According to DFT (PBEsol), the band of the O-H stretch of hydrogen-bonded OH bonded to Si (the higher in wavenumber of 2 such; one mode per cell) at the reacting site after the step Ge-O-H* + HfCl4 → Ge-O-HfCl3* + HCl (earlier: GeCl4 binds at O-H and loses Cl as HCl, then H2O replaces the grafted group's Cl with OH, releasing HCl (three times)) on α-cristobalite SiO2(101) with a single-silanol density of 4.9 nm⁻² (1.6 nm² cell) (remark: such values missed their lab check in r2SCAN+rVV10; the product may have lower forms) has a harmonic wavenumber of 3298 cm-1.